Q: What does HSE06 give for Y4ScSb5 [I4/m]?
A: The density of states within about 0.2 eV of the Fermi energy is 0.100 states/eV per atom.

Task: estimate the PBEsol result for Bi2RuKO6 [R3].
Answer: density of states within about 0.2 eV of the Fermi energy 0.510 states/eV per atom, spin polarization ratio near the Fermi energy -35.49 % and maximum atom-resolved spin moment 0.855 μB

Task: estimate the revTPSS result for Al3Cu3Ir2 [P3m1] (+1% biaxial strain in the (0001) plane).
Answer: density of states within about 0.2 eV of the Fermi energy 0.318 states/eV per atom

Q: What does HSEsol give for Sn2Ta6As [P-62m]?
A: The density of states within about 0.2 eV of the Fermi energy is 0.643 states/eV per atom.

Q: What does PBEsol give for Al2CuPt [Cmme]?
A: The density of states within about 0.2 eV of the Fermi energy is 0.206 states/eV per atom, the polycrystalline shear modulus in the Voigt-Reuss-Hill approximation is 75.33 GPa, the E_Hill is 196.5 GPa, the Poisson's ratio (Voigt–Reuss–Hill average) is 0.304, the polycrystalline longitudinal sound velocity is 5.312 km/s and the speed of sound (shear waves, polycrystal) is 2.817 km/s.

Task: estimate the LAK result for Nb2YKO6 [I-42m] (on the lattice of KLaNb2O6).
Answer: density of states within about 0.2 eV of the Fermi energy 0.425 states/eV per atom

Task: estimate the rVV10 result for rock salt TaC (-1.2% biaxial strain in the (111) plane).
Answer: density of states within about 0.2 eV of the Fermi energy 0.315 states/eV per atom, average band velocity magnitude at EF 9.527 10⁵ m/s, E_strained − E_unstrained 6.532 meV atom⁻¹ and mean biaxial stress (tension positive) -7.566 GPa

Q: What does HSE06 give for Sn2Ag3Pd4 [C2/m] (on the lattice of Pd4Cu3Sn2) (remark: doubtful)?
A: The density of states within about 0.2 eV of the Fermi energy is 0.201 states/eV per atom.

Task: estimate the r2SCAN result for PtV3TiZr [R3m].
Answer: density of states within about 0.2 eV of the Fermi energy 0.817 states/eV per atom

Task: estimate the MS-B86bl result for Nb9Ti [P4/mmm].
Answer: density of states within about 0.2 eV of the Fermi energy 1.631 states/eV per atom

Task: estimate the r2SCAN result for CuAg2SiO4 [I-4].
Answer: density of states within about 0.2 eV of the Fermi energy 0.579 states/eV per atom, spin polarization ratio near the Fermi energy -99.14 % and maximum atom-resolved spin moment 0.573 μB

Q: What does r2SCAN give for MoRuN2 [R-3m] (on the lattice of TiMoN2)?
A: The density of states within about 0.2 eV of the Fermi energy is 0.960 states/eV per atom and the average band velocity magnitude at EF is 3.077 10⁵ m/s.

Q: What does PBEsol give for Mg4PbP2Bi2 [P4/mmm] (remark: doubtful: the average over energy may be far from the value at the Fermi level itself, and can even change the other way)?
A: The density of states within about 0.2 eV of the Fermi energy is 0.616 states/eV per atom.

Task: estimate the vdW-DF result for Sn2PdLa [Cmcm].
Answer: density of states within about 0.2 eV of the Fermi energy 0.466 states/eV per atom

Q: What does LAK give for V3PbC [Cmcm]?
A: The density of states within about 0.2 eV of the Fermi energy is 0.576 states/eV per atom.

Q: What does SCAN give for B3AlNAs3 [P3m1]?
A: The density of states within about 0.2 eV of the Fermi energy is 0.120 states/eV per atom.

Q: What does r2SCAN give for AlMnB [Cmmm] (on the lattice of MnGaB)?
A: The density of states within about 0.2 eV of the Fermi energy is 0.373 states/eV per atom.

Q: What does v2-sregTM give for NbRu5Ge4 [P4/mmm]?
A: The density of states within about 0.2 eV of the Fermi energy is 0.426 states/eV per atom.

Task: estimate the optPBE-vdW result for Al3Cd4AgBa2 [P-4m2].
Answer: density of states within about 0.2 eV of the Fermi energy 0.553 states/eV per atom

Task: estimate the vdW-DF3-opt2 result for AgPd [Fd-3m].
Answer: density of states within about 0.2 eV of the Fermi energy 0.568 states/eV per atom

Q: What does HSE06 give for RuCuAl4 [C2/m] (+3% uniaxial strain along [100])?
A: The density of states within about 0.2 eV of the Fermi energy is 0.174 states/eV per atom.

Q: What does PBEsol give for Cr2NiScO6 [R3] (-2.4% uniaxial strain along [11-20])?
A: The density of states within about 0.2 eV of the Fermi energy is 0.490 states/eV per atom, the spin polarization ratio near the Fermi energy is 99.93 %, the maximum atom-resolved spin moment is 2.424 μB, the E_strained − E_unstrained is 3.899 meV atom⁻¹ and the uniaxial stress (tension positive) is -5.188 GPa.

Q: What does r²SCAN+D3(BJ) give for SbGaSe2Te [R3m] (remark: doubtful: the average over energy may be far from the value at the Fermi level itself, and can even change the other way)?
A: The density of states within about 0.2 eV of the Fermi energy is 0.248 states/eV per atom.

Q: What does TPSS give for Ta2WMoN4 [P3m1]?
A: The density of states within about 0.2 eV of the Fermi energy is 0.305 states/eV per atom.

Q: What does PBEsol+SOC give for GaFeMn6O2 [Fm-3m]?
A: The density of states within about 0.2 eV of the Fermi energy is 0.590 states/eV per atom, the maximum atom-resolved spin moment is 3.102 μB and the largest orbital moment magnitude on any atom is 0.066 μB.

Q: What does MVS give for alpha′-Ag3In [Pm-3m] (+1.2% uniaxial strain along [111])?
A: The density of states within about 0.2 eV of the Fermi energy is 0.285 states/eV per atom and the average band velocity magnitude at EF is 12.89 10⁵ m/s.

Q: What does HISS give for PdCr3 [Pm-3n]?
A: The density of states within about 0.2 eV of the Fermi energy is 0.629 states/eV per atom.

Q: What does LDA give for In3GaAs3Bi [P4/mmm]?
A: The density of states within about 0.2 eV of the Fermi energy is 0.533 states/eV per atom.

Q: What does PBEsol give for PtCo2FeN [P4/mmm] (+1% biaxial strain in the (001) plane)?
A: The density of states within about 0.2 eV of the Fermi energy is 0.878 states/eV per atom, the spin polarization ratio near the Fermi energy is -61.99 %, the maximum atom-resolved spin moment is 2.556 μB, the orbital moment of the most magnetic element is 0.034 μB, the E_strained − E_unstrained is 3.430 meV atom⁻¹ and the mean biaxial stress (tension positive) is 4.949 GPa.

Q: What does LDA give for Ga2NAs [R3m] (+1.6% biaxial strain in the (0001) plane, other dimensions held)?
A: The density of states within about 0.2 eV of the Fermi energy is 0.128 states/eV per atom, the E_strained − E_unstrained is 5.934 meV atom⁻¹ and the mean biaxial stress (tension positive) is 3.449 GPa.

Task: estimate the PBEsol result for Pt6MnCr [P4/mmm].
Answer: density of states within about 0.2 eV of the Fermi energy 1.147 states/eV per atom, spin polarization ratio near the Fermi energy 50.32 % and maximum atom-resolved spin moment 3.617 μB

Task: estimate the r2SCAN result for Ga2Cu2YBa [P-3m1] (+1.2% uniaxial strain along [1-100]).
Answer: density of states within about 0.2 eV of the Fermi energy 0.624 states/eV per atom, E_strained − E_unstrained 0.763 meV atom⁻¹ and uniaxial stress (tension positive) 0.881 GPa